First-principles data

HSE12s run on Cu-Au-Li compound CuAuLi₈ [I4₁/a, no. 88], +0.5% (001) biaxial strain finished: density of states within about 0.4 eV of the Fermi level = 0.337 states/eV per atom
LDA (VWN) run on V-W-Mo compound V₂W₂Mo₃ [C2/m, no. 12] finished: density of states within about 0.2 eV of the Fermi level = 0.517 states/eV per atom
r2SCAN+D3(BJ)-ATM run on C₅H₄N₂O₂ [P2₁/m, no. 11] finished: calculated smallest direct gap = 3.140 eV
MACE-MPA-0 (machine-learned potential) run on magnesium mercury zinc telluride MgHg₂ZnTe₄ [R3m, no. 160] finished: bulk modulus = 36 GPa
DFT (PBEsol) run on yttrium scandium gallium nitride YSc₂GaN₄ [P1, no. 1], P1 chemical order, 50% hetero-pairs (remark: doubtful: it relaxed to a cell whose proportions differ from the given one's by over 8%) finished: formation energy = -1.47 eV per atom
r2SCAN meta-GGA run on ordered LuW₀.₅Mo₀.₅ [P4mm, no. 99] finished: density of states within about 0.2 eV of the Fermi level = 0.701 states/eV per atom, mean Fermi velocity = 3.768 10⁵ m/s
HSE06 hybrid DFT run on molybdenum indium oxide MoInO₄ [P3̄m1, no. 164] (remark: doubtful) finished: hole mass (harmonic mean over directions) = 3.586 m_e
PET-OMat-S (machine-learned potential) run on Rh-Pd compound RhPd₃ [Cmmm, no. 65] finished: shear modulus (Hill average) = 62.56 GPa, Young's modulus (Hill average) = 168.1 GPa, Poisson's ratio (Hill average) = 0.344, longitudinal speed of sound in a polycrystal = 4.731 km/s, transverse speed of sound in a polycrystal = 2.310 km/s, elastic Debye temperature = 313.6 K
r2SCAN meta-GGA run on rubidium sodium silver phosphide RbNa₂Ag₃P₂ [R3̄m, no. 166] finished: shear modulus (Hill average) = 16.18 GPa, Young's modulus (Hill average) = 41.96 GPa, elastic constant C11 = 52.29 GPa, elastic constant C12 = 26.24 GPa, elastic constant C13 = 23.26 GPa
DFT-LDA run on Mg-Ir-Ga compound Mg₂Ir₃Ga [R3̄m, no. 166], with the lattice vectors of Mg₂Co₃Ga finished: density of states within about 0.2 eV of the Fermi level = 1.043 states/eV per atom
DFT (PBEsol) run on Zr3Co2Cu [Cmmm] finished: volume = 15.9 Å³ per atom
DFT-LDA run on La2AsSe [C2/c] (remark: doubtful: it includes the strain energy of another functional's geometry) finished: formation energy = -1.82 eV per atom
r2SCAN meta-GGA run on Cs2WOBr5 [I4mm] (remark: doubtful: a missing or small moment may come from starting with too little spin, or none) finished: density = 4.665 g/cm³, mean distance to the nearest neighbour = 2.654 Å, lattice constant a = 7.496 Å, lattice constant c = 10.96 Å, mean distance from the W site to its first shell of neighbours = 1.710 Å
rev-vdW-DF2 run on VPd2 [Immm], -2% biaxial strain in the (010) plane finished: density of states within about 0.2 eV of the Fermi level = 0.787 states/eV per atom, mean Fermi velocity = 4.320 10⁵ m/s
PET-OMat-S (machine-learned potential) run on CeFeC2 [Cc] finished: volume = 12.7 Å³ per atom
r2SCAN meta-GGA run on manganese nitride Mn₄N [Pm3̄m, no. 221], +0.8% strain applied along the [111] axis (remark: doubtful) finished: energy relative to the unstrained cell = 0.406 meV/atom, uniaxial stress, positive in tension = 1.321 GPa